DFT-PBEsol gives lithium and titanium co-doped zinc blende GaN, 8.33 at.% Li and 16.7 at.% Ti on the cation sublattice (cell and ions relaxed to zero stress, single Ga36Ti8Li4N48 SQS cell) (remark: the same calculation in HSE06 missed its lab check) a calculated band gap (counting any defect levels) of 0.51 eV.